Computed values

Compound & Space group & System & Functional & Remark & Result \\
\hline
chalcopyrite AgInS$_{2}$ & I$\bar{4}$2d, No. 122 & Tm atom occupying an Ag lattice site & r2SCAN with HSE06 band edges & further charges may be stable; 4f levels left out & transition level above valence band (+2/+1) 1.38 eV; transition level below conduction band (+2/+1) 0.09 eV; transition level above valence band (+1/0) 1.44 eV; transition level below conduction band (+1/0) 0.02 eV \\
CaAs$_2$O$_6$ & P-31m, no. 162 & Mo replacing As (MoAs) & DD-RSH-CAM & - & transition level above valence band (+1/0) 3.60 eV; transition level below conduction band (+1/0) 4.07 eV; transition level above valence band (0/-1) 5.44 eV; transition level below conduction band (0/-1) 2.24 eV \\
MoTe$_3$ & P2$_1$/c, no. 14 & - & r2SCAN+rVV10 & - & exfoliation energy 22.0 meV/Å²; exfoliation energy 85 meV/atom; layer ionisation energy 4.90 eV \\
Ba$_3$Zn$_4$Ge$_4$(010) & Immm, no. 71 & top layer Ba$_3$Zn$_4$Ge$_4$, then Ba$_3$Zn$_4$Ge$_4$ & DFT (r2SCAN) & - & tensile surface stress averaged over directions 0.3 N/m \\
AlSnSbO$_6$ & P-31c, no. 163 & - & r2SCAN with HSE06 band edges & - & p type limit above valence band 2.04 eV; n type limit below conduction band -0.37 eV \\
CaMgAg(100) & Pnma, no. 62 & top layer Ag, then Mg & DFT (r2SCAN) & - & work function 3.6 eV \\
Zr0.875Sn0.125O2 & P21/c & random alloy & DFT (r2SCAN) & - & volume 12 Å³ per atom \\
BaCaNiGa & R3m, no. 160 & - & r2SCAN+rVV10 & - & net magnetic moment 0.0 μB per atom \\